Within EAM (force field), CoPt2Ni (I4/mmm) is found to have an elastic stiffness constant C44 of 91.22 GPa, a VRH Poisson's ratio of 0.375, a longitudinal wave speed cL in a polycrystal of 4.292 km/s, a polycrystalline transverse sound velocity of 1.918 km/s and a Debye temperature from elastic constants of 275.8 K.
Within r2SCAN, the (001) surface of Au6Ag5Ge (Immm) (12.2 Å film) (remark: doubtful: the k-mesh, or the interpolation on it, may be too coarse) is found to have a work function φ of 4.62 eV.
Within r2SCAN, a Na dopant on a Cd site (Na(Cd)) in Cu2CdGeSSe3 (P1, No. 1) (substituted fraction x = 1/5) is found to have a computed largest eigenvalue gap in the neighborhood of the Fermi level of 0.495 eV and a computed energy separation between the highest filled and lowest empty states of 0.000 eV.
ZrTeS4 (Pmn21) was studied in B3PW91, where its computed largest eigenvalue gap in the neighborhood of the Fermi level equals 2.142 eV and its computed energy separation between the highest filled and lowest empty states equals 2.142 eV.
CuGaAl (P4/nmm, No. 129) was studied in HSE06, where its computed E_gap equals 0.00 eV.
Within r2SCAN, the (110) surface plane of Sr2GeN2 (Cmce, No. 64) (d_slab = 4.8 Å) is found to have an EA of 1.69 eV.
Within PET-OMAD-S (machine-learned potential), a neutral vacant Zn site (Va(Zn)) (site 2 of 2) in SrPd2Zn (C2/m, No. 12) (36-atom cell, chemical potentials of the pure elements) is found to have an E_form of 1.57 eV.
A Hf dopant on an Y site (Hf(Y)) in B2 YIn (Pm-3m, No. 221) (substituted fraction x = 1/16) was studied in r2SCAN, where its DOS within ~0.4 eV of EF equals 0.575 states/eV per atom.
Within PBEsol, a neutral vacant P site (Va(P)) in NaAlPH (P6_3mc, No. 186) (72 atoms per supercell) is found to have a computed energy separation between the highest filled and lowest empty states of 0.000 eV.
The (010) surface of Zr2CrN3 (Immm) (9.0 Å film) was studied in LDA, where its magnetization M equals 0.43 μB/atom.
The (110) surface plane of TiFeCoSn (F-43m, No. 216) (d_slab = 6.3 Å) was studied in LDA (remark: doubtful), where its DOS within ~0.2 eV of EF equals 1.172 states/eV per atom, its spin polarization ratio near the Fermi energy equals -26.86 % and its largest local spin magnetic moment μ_spin equals 1.991 μB.
Experimentally, TiTe2 (P-3m1) has a formation enthalpy of -50.9 kcal/mol, or -0.736 eV/atom. Within r2SCAN+rVV10, 1T-titanium ditelluride (remark: doubtful: it includes the strain energy of another functional's geometry) is found to have a heat of formation of -0.83 eV per atom.
The (010) surface of Al5P3As2 (Cm) (7.8 Å film) was studied in HISS (remark: doubtful: it includes the strain energy of another functional's geometry), where its surface formation energy equals 0.98 J/m².
The (11-20) surface of InGa4As3Sb2 (R3m) (8.4 Å film) was studied in HSE06, where its ionisation energy equals 5.15 eV.
Within HSE06, the (100) surface plane of SrVCoP2 (I-4m2, No. 119) (d_slab = 3.8 Å) (remark: doubtful: it includes the strain energy of another functional's geometry) is found to have a surface formation energy of 0.90 J/m².
Within HISS, the (10-10) surface of MnFeAs (P-62m) (5.4 Å film) is found to have a DOS within ~0.2 eV of EF of 0.218 states/eV per atom, a spin polarization ratio near the Fermi energy of 43.55 % and a largest local spin magnetic moment μ_spin of 4.143 μB.